Computed values

When an O atom (neighbours Zn at 1.85 Å (which has 4 O), Ga at 2.05 Å (6 O), In at 2.07 Å (6 O), Zn at 2.10 Å (6 O); H at 2.22 Å; 2.22 Å from the defect) at interstitial H (charge -1; as H on metal; nearest metals Ga at 1.5 Å, Zn at 2.5 Å, In at 2.6 Å, Zn at 2.9 Å and In at 3.3 Å) in amorphous InGaZnO4 (cooled at 270 K/ps) is calculated with r2SCAN ΔSCF (remark: not checked against measurements; a learned potential made the glass; usually not the lowest form at this charge; without the cell's charged background, about 0.2 eV higher per unit of positive charge), the core-level O 1s binding-energy shift (relative to its element's mean in the defect-free film) is -0.54 eV.